Simulation summary

BLYP predicts that tetragonal FeIr₂Cd₃ (space group No. 123) (remark: not the ground state) has a mean density of states in a window of roughly ±0.2 eV centred on EF of 0.739 states/eV per atom, a spin polarisation in the vicinity of the Fermi level of -58.12 % and a maximum local spin moment of 2.844 μB.

GGA-PBEsol gives V2NiPd5 (space group I4/mmm) (remark: without LO-TO splitting) a maximum zone-center phonon frequency (no LO-TO splitting) of 265 cm^-1.

r²SCAN predicts that monoclinic LiHgI₃ (space group No. 12) has a calculated density of 5.363 g/cm³, an average nearest-neighbor distance of 2.833 Å, a unit-cell parameter a of 19.07 Å, a b lattice parameter of 4.482 Å, a lattice parameter c of 8.726 Å and an interaxial angle β in the conventional cell of 102.4 degrees.

r2SCAN+D3(BJ) predicts that tetragonal V₂MoAu (space group No. 129) has a volume of 14.6 Å3/atom.

r²SCAN predicts that monoclinic V₄Cr₂N₃ (space group No. 5) has a compression modulus of 295 GPa.

rVV10 gives triclinic NaAlP₂Se₄S₂ (space group No. 1) a compression modulus of 27 GPa.

PET-OMat-S+D3(BJ) (machine-learned potential) gives GaAl5P6 (space group P3m1) a volume of 20.2 Å3/atom.

HSE predicts that hexagonal ZrNiSb (space group No. 186) (on the lattice of TiNiSb) has a mean density of states in a window of roughly ±0.2 eV centred on EF of 0.245 states/eV per atom.

r²SCAN predicts that trigonal TiWTaC₃ (space group No. 156) (remark: without LO-TO splitting) has a maximum zone-center phonon frequency (no LO-TO splitting) of 666 cm^-1.

GGA-PBEsol predicts that HfSi2Ge3N8 (space group C2/m) has an isotropic aggregate VP of 8.084 km/s, a transverse wave speed cT in a polycrystalline solid of 4.798 km/s and a Debye characteristic temperature from elastic data of 734.5 K.

HSE gives tetragonal ordered Ta₂Ge₀.₅Si₀.₅ (space group No. 97) (on the lattice of Hf4GeSi) a calculated energy gap of 0.00 eV.

r²SCAN predicts that orthorhombic VMnIrNi (space group No. 47) (+2% uniaxial strain along [100]) (remark: doubtful) has a mean density of states in a window of roughly ±0.2 eV centred on EF of 0.764 states/eV per atom, an avg. Fermi velocity vF of 3.227 10⁵ m/s, a spin polarisation in the vicinity of the Fermi level of -42.44 %, a maximum local spin moment of 3.442 μB, a strain energy of 2.482 meV atom⁻¹ and an axial stress under uniaxial loading (tensile positive) of 3.075 GPa.